{"formula": "CoAl", "sg": "Pm-3m", "case": "shear plane (123), shear direction [11-1], remaining stresses zero", "xc": "r²SCAN", "remark": "run without spin, though a magnetic state lies lower at the highest stress", "shortest Co-Co distance (among the unstrained crystal's neighbours, at the highest stress) [Å]": 2.6, "longest Co-Co distance (among the unstrained crystal's neighbours, at the highest stress) [Å]": 3.23, "shortest Al-Al distance (among the unstrained crystal's neighbours, at the highest stress) [Å]": 2.6, "longest Al-Al distance (among the unstrained crystal's neighbours, at the highest stress) [Å]": 3.23, "shortest Co-Al distance (among the unstrained crystal's neighbours, at the highest stress) [Å]": 2.42, "longest Co-Al distance (among the unstrained crystal's neighbours, at the highest stress) [Å]": 2.70}